Computed values

Task: estimate the r²SCAN result for Mg$_4$In$_3$Ga$_2$ (space group C2/m).
Answer: electrons per atom (filled shells, In 5s) 1.3, band centre from the Fermi level (filled shells, In 5s) -5.52 eV, electrons per atom (filled shells, In 5p) 2.6, band centre from the Fermi level (filled shells, In 5p) -3.17 eV, electrons per atom (filled shells, Ga 4s) 1.3 and band centre from the Fermi level (filled shells, Ga 4s) -6.70 eV

Task: estimate the r²SCAN result for BaLaRh$_4$ (space group F$\bar{4}$3m).
Answer: electrons per atom (filled shells, Ba 5p) 5.8, band centre from the Fermi level (filled shells, Ba 5p) -12.86 eV, electrons per atom (filled shells, La 5d) 2.3, band centre from the Fermi level (filled shells, La 5d) -2.33 eV, electrons per atom (filled shells, La 4f) 0.3 and band centre from the Fermi level (filled shells, La 4f) -1.44 eV

Q: What does r²SCAN give for LaIrAs$_2$ (space group R$\bar{3}$m)?
A: The electrons per atom (filled shells, La 5d) is 2.1, the electrons per atom (filled shells, La 4f) is 0.3, the band centre from the valence band top (filled shells, La 4f) is -2.05 eV, the electrons per atom (filled shells, Ir 5d) is 7.9, the band centre from the valence band top (filled shells, Ir 5d) is -3.48 eV and the electrons per atom (filled shells, As 4s) is 1.5.

Q: What does r2SCAN+U give for MgCoAs$_2$O$_7$ (space group P2$_1$/c)?
A: The electrons per atom (filled shells, Co 3d) is 7.2, the band centre from the valence band top (filled shells, Co 3d) is -2.34 eV, the electrons per atom (filled shells, As 4s) is 0.5, the band centre from the valence band top (filled shells, As 4s) is -9.51 eV, the electrons per atom (filled shells, As 4p) is 1.2 and the band centre from the valence band top (filled shells, As 4p) is -5.62 eV.

Task: estimate the r²SCAN result for Pd$_7$InP$_2$ (space group I4/mmm).
Answer: electrons per atom (filled shells, P 3p) 3.5 and band centre from the Fermi level (filled shells, P 3p) -5.43 eV

Task: estimate the r²SCAN result for Ag$_9$ZnGa$_2$ (space group P4/mmm).
Answer: electrons per atom (filled shells, Ga 4p) 2.6 and band centre from the Fermi level (filled shells, Ga 4p) -3.37 eV

Q: What does r²SCAN give for Cs2Pd(SO4)2 (space group P-1)?
A: The electrons per atom (filled shells, O 2p) is 4.9 and the band centre from the valence band top (filled shells, O 2p) is -3.58 eV.

Task: estimate the r²SCAN result for Zr$_5$TaRh$_6$ (space group C2/m).
Answer: electrons per atom (filled shells, Zr 4d) 2.9, band centre from the Fermi level (filled shells, Zr 4d) -2.63 eV, electrons per atom (filled shells, Ta 5d) 3.8, band centre from the Fermi level (filled shells, Ta 5d) -3.48 eV, electrons per atom (filled shells, Rh 4d) 8.3 and band centre from the Fermi level (filled shells, Rh 4d) -3.21 eV